First-principles data

Pd2Si (dipalladium silicide) (space group R-3m, rhombohedral); optB86b-vdW; E_form -0.6 eV atom⁻¹ [experiment: Pd2Si (P-62m): formation enthalpy = -240 kJ/mol (298 K)]
Ta3CuAl2 (space group P2/m); HSE06 hybrid DFT (remark: doubtful: it includes the strain energy of another functional's geometry); E_form -0.2 eV atom⁻¹
Ta4Ru3Al (space group P4/mmm, tetragonal); DFT (PBEsol); E_form -0.2 eV atom⁻¹
W2Ag2CuAl3 (space group P4mm, tetragonal); PET-MAD-S 1.6 (machine-learned potential); E_form 0.3 eV atom⁻¹
ZrW2SSe5 (space group Cm); r2SCAN+rVV10; E_form -0.8 eV atom⁻¹
Li2BaCdSb2 (space group C2/m, monoclinic); r2SCAN meta-GGA; E_form -0.8 eV atom⁻¹
Ca2SnGeSe4 (space group P2/m, monoclinic); RPA@r2SCAN; E_form -1.2 eV atom⁻¹
Zr2PtAl3 (space group Cmmm, orthorhombic); r2SCAN+SOC; E_form -0.7 eV atom⁻¹
CsLaIn2Br6 (space group R3, rhombohedral); HSE06 hybrid DFT; E_form -1.6 eV atom⁻¹
LaInGaAl2 (space group Cmcm, orthorhombic); BEEF-vdW; E_form -0.3 eV atom⁻¹
Li2BaSe2 (space group I4/mmm, tetragonal); DFT (PBEsol); E_form -1.6 eV atom⁻¹
Ti4C2GeSn (space group P-6m2, hexagonal); DFT-LDA (remark: doubtful: it includes the strain energy of another functional's geometry); E_form -0.8 eV atom⁻¹
AlSc2Zr (space group P4/mmm, tetragonal); r2SCAN+SOC (remark: doubtful: it includes the strain energy of another functional's geometry); E_form -0.3 eV atom⁻¹
calcite lutetium orthoborate; HSE06 hybrid DFT (remark: doubtful: it includes the strain energy of another functional's geometry); E_form -3.2 eV atom⁻¹
Ca2Pt3Zn (space group R-3m, rhombohedral); PET-OMAD-S (machine-learned potential); E_form -0.9 eV atom⁻¹
Ti4TaWAl6 (space group C2/m, monoclinic); r2SCAN meta-GGA; E_form -0.4 eV atom⁻¹
LiBaInBi2 (space group I-4m2); PBEsol+D3(BJ) (remark: doubtful: it includes the strain energy of another functional's geometry); E_form -0.6 eV atom⁻¹
FeB-type titanium monosilicide (space group Pnma, orthorhombic); HSE06 hybrid DFT; E_form -0.8 eV atom⁻¹ [experiment: formation enthalpy = -39.2 kcal/mol (298 K)]
W3Al (space group Pm-3n, cubic); rSCAN; E_form -0.1 eV atom⁻¹
InGa3P3Bi (space group R3m, rhombohedral); DFT-LDA (remark: doubtful: it includes the strain energy of another functional's geometry); E_form -0.2 eV atom⁻¹
SnSiSe4 (space group I-4, tetragonal); PET-OMat-S (machine-learned potential); E_form -0.4 eV atom⁻¹
Mg2Zn3S2Te3 (space group R3m, rhombohedral); PET-MAD-S 1.6 (machine-learned potential); E_form -0.9 eV atom⁻¹
HgZn3Se2Te2 (space group Cm, monoclinic); HSE06 hybrid DFT; E_form -0.6 eV atom⁻¹
Sc2Co5NiB4 (space group Cmmm, orthorhombic); HSE06 hybrid DFT; E_form -0.3 eV atom⁻¹